Computed values

At the r2SCAN+rVV10 level, cubic zinc-blende GaN with 12.5% of the cations substituted by Mg and 12.5% by Zr (zero external stress, random alloy modelled by one Ga36Mg6Zr6N48 SQS) shows an effective coordination number of N of 3.9 and a mean bond length of N of 1.977 Å.

According to PBEsol, S substituting for Ru at the Σ7 (321)[-111] symmetric tilt grain boundary in CsCl-type RuAl (one solute atom per 1.00 nm²) (remark: not checked against measurements) has a Rice-Wang change in the work of separation per solute atom (negative if embrittling) (solute at its most stable site on either fracture surface) of -2.12 eV.

At the HSE06 level, an interstitial B atom (B_i) in α-quartz SiO2 (in the most stable geometry along its diffusion pathway) (remark: a rival form or path lies close; not checked against measurements) shows a lowest principal value of the elastic dipole (positive if it expands the crystal) (charge +3, Fermi level at the valence band top) of -3.1 eV, a middle principal value of the elastic dipole (positive if it expands the crystal) (charge +3, Fermi level at the valence band top) of -2.4 eV and a highest principal value of the elastic dipole (positive if it expands the crystal) (charge +3, Fermi level at the valence band top) of -1.7 eV.

At the B3LYP-D4/C-PCM level, the aqueous cleavage of the In-N bond of [In(OH)3-NH2]⁻ (a cluster model of InN in an alkali) by HF (3 further explicit waters, etchant at 1 mol/L, a path on which the metal first binds the new group) (remark: this method missed its lab check; the metal has fewer neighbors than in many solids, so may react far more easily than its film; the metal may hold too few waters; ωB97M-V's barriers on metals are below measured ones) shows a Gibbs energy rise at 25 °C (between the two points that set ωB97M-V's barrier) of 37.8 kJ/mol.